First-principles data

- Zn2SeTe (space group P3m1): PBE+D3+U hole mass (harmonic mean over directions) 0.259 m_e
- Zr3TiO8 (zirconium titanium oxide) (space group Pmm2): PBEsol hole mass (harmonic mean over directions) 1.608 m_e
- In4Ag2LiNaS8 (space group C2): PBEsol hole mass (harmonic mean over directions) 0.512 m_e
- CsAuSe (cesium gold selenide) (space group Cmcm), +0.75% biaxial strain in the (001) plane: r2SCAN hole mass (harmonic mean over directions) 0.864 m_e, energy relative to the unstrained cell 0.291 meV/atom, mean in-plane stress, positive in tension 0.203 GPa
- Pb3ZrTi2O9 (lead zirconium titanium oxide) (space group Cmmm), at 4 GPa: PBEsol hole mass (harmonic mean over directions) 0.444 m_e
- SrTiO3 (strontium titanate) (space group R3m): BLYP hole mass (harmonic mean over directions) 1.454 m_e
- CaCH2S3Cl (space group C2/m): BLYP hole mass (harmonic mean over directions) 1.120 m_e
- tetragonal tungsten trioxide (space group P4/ncc), -3% biaxial strain in the (100) plane: PBE (remark: doubtful) hole mass (harmonic mean over directions) 1.823 m_e
- MgZn3O4 (magnesium zinc oxide) (space group P3m1): GLLB-SC hole mass (harmonic mean over directions) 0.763 m_e
- BaSrTi2O6 (BST50) (space group Pmm2), +2.4% uniaxial strain along [001], other dimensions held: PBEsol (remark: doubtful) hole mass (harmonic mean over directions) 1.213 m_e
- Pb3Zr2O7 (lead zirconium oxide) (space group I4/mmm), at 12 GPa: revPBE hole mass (harmonic mean over directions) 0.527 m_e
- CaSO4 (calcium sulfate) (space group Cmcm): LDA+U (remark: doubtful) hole mass (harmonic mean over directions) 2.442 m_e
- HfTi3O8 (hafnium titanium oxide) (space group C2/m): GFN1-xTB (tight binding) hole mass (harmonic mean over directions) 0.796 m_e
- AlIn2GaN4 (aluminum indium gallium nitride) (space group Cm): PBE hole mass (harmonic mean over directions) 0.282 m_e
- nitratine (NaNO3) (space group R-3c), -1% uniaxial strain along [11-20]: PBEsol (remark: doubtful) hole mass (harmonic mean over directions) 6.617 m_e
- Ge2Y2Te5 (space group P-3m1), -1.5% uniaxial strain along [1-100]: rev-vdW-DF2 hole mass (harmonic mean over directions) 0.343 m_e, energy relative to the unstrained cell 1.314 meV/atom, uniaxial stress, positive in tension -0.900 GPa
- GeZrO4 (space group P4/nbm): WC (remark: doubtful) hole mass (harmonic mean over directions) 3.056 m_e
- GeSi4C5 (space group Cm): GLLB-SC hole mass (harmonic mean over directions) 0.575 m_e
- Ba2OI2 (space group Cmmm): r2SCAN hole mass (harmonic mean over directions) 0.652 m_e
- Mg2Zn3O5 (magnesium zinc oxide) (space group R3m), -2% uniaxial strain along [0001]: mBJ hole mass (harmonic mean over directions) 1.393 m_e
- YAlO3 (space group R32), +1.2% uniaxial strain along [1-100]: PBEsol (remark: doubtful) hole mass (harmonic mean over directions) 1.681 m_e
- β-Si3N4 (space group P63/m), +2% biaxial strain in the (0001) plane, other dimensions held: PBE hole mass (harmonic mean over directions) 1.136 m_e, mean in-plane stress, positive in tension 10.85 GPa
- CsBaI3 (cesium barium iodide) (space group Pnma), -2.25% uniaxial strain along [001]: PBEsol hole mass (harmonic mean over directions) 0.978 m_e, energy relative to the unstrained cell 0.492 meV/atom, uniaxial stress, positive in tension -0.128 GPa
- Ca2CdZnO4 (calcium cadmium zinc oxide) (space group Pm): PBE hole mass (harmonic mean over directions) 1.352 m_e
- pyrochlore lead pyrotantalate (space group Fd-3m), at 6 GPa: PBE (remark: doubtful) hole mass (harmonic mean over directions) 2.019 m_e
- AlBNAs (space group P3m1): PBEsol hole mass (harmonic mean over directions) 0.314 m_e
- Zn2GeSiN4 (space group Pc): r2SCAN hole mass (harmonic mean over directions) 1.062 m_e
- CuAlTi2O6 (space group R3), -2.25% biaxial strain in the (0001) plane, other dimensions held: rev-vdW-DF2 (remark: doubtful) hole mass (harmonic mean over directions) 3.774 m_e
- WMo3S4Se4 (space group P3m1), +1% biaxial strain in the (0001) plane: PBE+D3(BJ) hole mass (harmonic mean over directions) 0.829 m_e, energy relative to the unstrained cell 2.690 meV/atom, mean in-plane stress, positive in tension 2.458 GPa
- InGa2AlO6 (indium gallium aluminum oxide) (space group Cm), +0.8% biaxial strain in the (001) plane: PBE (remark: doubtful) hole mass (harmonic mean over directions) 1.845 m_e
- cotunnite (lead chloride) (space group Pnma), +2.4% biaxial strain in the (010) plane: PBE hole mass (harmonic mean over directions) 3.205 m_e, energy relative to the unstrained cell 2.355 meV/atom, mean in-plane stress, positive in tension 0.526 GPa
- Ga3As3H2, 2D sheet, on the lattice of Ga3P3H2: PBE hole mass (harmonic mean over directions) 0.158 m_e